Task: estimate the LAK result for B3Al2Sb5 [I-4m2] (+1% biaxial strain in the (001) plane).
Answer: theoretical smallest valence-to-conduction band gap at the same k-point 0.428 eV

Task: estimate the HSE03 result for Sc2InF9 [Cmmm].
Answer: theoretical smallest valence-to-conduction band gap at the same k-point 7.983 eV